Simulation summary

Calculations on orthorhombic SrCuO<sub>2</sub> with DFT (PBE) yield a net spin moment of 0.0 μ_B/atom.

With DFT (r2SCAN), we obtain for RbAl<sub>3</sub>Te<sub>5</sub> [Cm, #8] a net spin moment of 0.0 μ_B/atom.

Calculations on Y<sub>3</sub>Sc<sub>3</sub>ReTe<sub>2</sub> [P-62m, #189] with DFT (PBE) yield a net spin moment of 0.0 μ_B/atom.

With DFT (r2SCAN), we obtain for Lu<sub>3</sub>YSn<sub>2</sub>C<sub>2</sub> [P3m1, #156] a net spin moment of 0.0 μ_B/atom.

Calculations on BaSnS<sub>2</sub> [Cc, #9] with r2SCAN+rVV10 yield a net spin moment of 0.0 μ_B/atom.

Calculations on SrPtIr<sub>2</sub>O<sub>6</sub> [Cmmm, #65] with DFT (r2SCAN) yield a net spin moment of 0.0 μ_B/atom.

Calculations on Na<sub>2</sub>GeS<sub>3</sub> [Pnma, #62] with DFT (r2SCAN) yield a net spin moment of 0.0 μ_B/atom.

Calculations on CeRhPN [P4/nmm] with DFT (r2SCAN) yield a net spin moment of 0.0 μ_B/atom.

Calculations on chalcopyrite copper indium disulfide [I-42d, #122] with hybrid DFT (HSE06) yield a net spin moment of 0.0 μ_B/atom.

Calculations on TaNb<sub>5</sub>As<sub>4</sub>Se<sub>10</sub> [I4mm, #107] with hybrid DFT (HSE06) yield a net spin moment of 0.0 μ_B/atom.

Calculations on RbAlGe2Te6 [P1] with r2SCAN+rVV10 yield a net spin moment of 0.0 μ_B/atom.

With DFT (r2SCAN), we obtain for Zr<sub>2</sub>Rh [P6<sub>2</sub>22, #180] a net spin moment of 0.0 μ_B/atom.

With DFT (PBEsol), we obtain for Tl<sub>4</sub>BS<sub>3</sub>Br [Cm, #8] a net spin moment of 0.0 μ_B/atom.

With r2SCAN+rVV10, we obtain for TiNb<sub>2</sub>Cd [F-43m, #216] a net spin moment of 0.0 μ_B/atom.

With HSE06+D3, we obtain for NaCaBi [Pnma] a net spin moment of 0.0 μ_B/atom.

Calculations on NaAgY<sub>2</sub>S<sub>4</sub> [P2/m, #10] with DFT (r2SCAN) yield a net spin moment of 0.0 μ_B/atom.

Calculations on SbOBr [C2/m] with r2SCAN+D4 yield a net spin moment of 0.0 μ_B/atom.

With DFT (r2SCAN), we obtain for LiCa<sub>2</sub>BC<sub>2</sub> [P4<sub>2</sub>/mnm, #136] a net spin moment of 0.0 μ_B/atom.

With vdW-DF-cx, we obtain for alpha-tin(II) oxide [P4/nmm, #129] a net spin moment of 0.0 μ_B/atom.

With DFT (r2SCAN), we obtain for La(CN<sub>2</sub>)F [P6<sub>3</sub>/mmc, #194] a net spin moment of 0.0 μ_B/atom.

Calculations on LuCu<sub>2</sub>Si<sub>2</sub> [I4/mmm, #139] with DFT (r2SCAN) yield a net spin moment of 0.0 μ_B/atom.

With DFT (r2SCAN), we obtain for Li<sub>3</sub>Zn<sub>2</sub>SbO<sub>6</sub> [C2/m, #12] a net spin moment of 0.0 μ_B/atom.

Calculations on KCdI [P4/nmm] with hybrid DFT (HSE06) yield a net spin moment of 0.0 μ_B/atom.

Calculations on Hf<sub>2</sub>TeI<sub>2</sub> [R-3m, #166] with r2SCAN+rVV10 yield a net spin moment of 0.0 μ_B/atom.